Calculated properties

r2SCAN+rVV10 run on SiO2(101) (α-cristobalite, 4.9 single silanols/nm²), band of the bend of OH bonded to Si (mixed with the Si-O stretch of OH bonded to Si; motion of the slab's own bonds; the lower in wavenumber of 2 such; one mode per cell) at the reacting site before the step O-SiMe3* + Sn(NMe2)4 → O-Sn(NMe2)3* + SiMe3(NMe2) (earlier: SiMe3(NMe2) binds at O-H and loses NMe2 as HNMe2), 1.6 nm² cell (remark: such values missed their lab check in r2SCAN+rVV10) finished: ν̃_harm = 886 cm-1
r2SCAN+rVV10 run on β-Si3N4(0001) covered with NH2 (6.0 nm⁻²) and NH (6.0 nm⁻²), band of the twist of NH2 bonded to Hf and Si (mixed with the wag of NH2 bonded to Hf and Si; 2 modes per cell) at the reacting site after the step N-H* + HfCl4 → N-HfCl3* + HCl, 1.5 nm² cell (remark: such values missed their lab check in r2SCAN+rVV10; the product may have lower forms) finished: harmonic freq. (intensity-weighted avg.) = 972 cm-1, harmonic frequency with H replaced by D = 743 cm-1
r2SCAN meta-GGA run on cubic indium phosphide [F-43m], Mg–P complex (Mg_In–P_In), charge +1, Cs symmetry, local vibrational mode: the 10th highest of 12 found about its light atoms, in a phonon gap (remark: its lab check passed, but had no case like this; further local modes may be missing) finished: ν_harm = 203 cm-1, harmonic mode frequency ω (defect Mg as ²⁶Mg instead of ²⁴Mg) = 201 cm-1
r2SCAN+rVV10 run on clean Ru(0001) surface, band of the in-plane vibration of H bonded to three Ru (mixed with the up-and-down vibration of H bonded to three Ru; the higher in wavenumber of 2 such; one mode per cell) at the reacting site after the step BH3 → BH2* + H*, 1.0 nm² cell (remark: such values missed their lab check in r2SCAN+rVV10; the product may have lower forms) finished: ν̃_harm = 770 cm-1, harmonic frequency with H replaced by D = 545 cm-1
HSE06 at r2SCAN's lattice run on hexagonal gallium nitride, Zn–F complex (Zn_Ga–F_i), charge -1, Cs symmetry, local vibrational mode: the 3rd highest of 6, mostly of atoms other than the defect's F (remark: may lie within the host's longitudinal optical band) finished: ν_harm = 753 cm-1
DFT (PBEsol) run on a-InGaZnO4 (6.9 OH/nm²), band of the bend of OH bonded to Ga and In (the lower in wavenumber of 2 such; one mode per cell) at the reacting site after the step O-ZrCl3* + H2O → O-ZrCl2(OH)* + HCl (earlier: ZrCl4 binds at O-H and loses Cl as HCl), 1.2 nm² cell (remark: such values missed their lab check in r2SCAN+rVV10; one small patch, and a learned potential made the glass; other bonds also changed, which the equation doesn't show; the product may have lower forms) finished: ν̃_harm = 860 cm-1
r2SCAN+rVV10 run on bare hexagonal La2O3(0001), band of the Hf-O stretch of O bonded to Hf and two La (one mode per cell) at the reacting site after the step HfCl4 → HfCl3* + Cl*, 1.2 nm² cell (remark: such values missed their lab check in r2SCAN+rVV10; other bonds also changed, which the equation doesn't show; the product may have lower forms) finished: ν̃_harm = 692 cm-1
RPBE at r2SCAN's lattice run on α-Al2O3 [R-3c], Y on Al's site next to interstitial O, charge +1, C1 symmetry, local vibrational mode: the only one, mainly a stretch of O-O (remark: its lab check passed, but had no case like this) finished: ν_harm = 1084 cm-1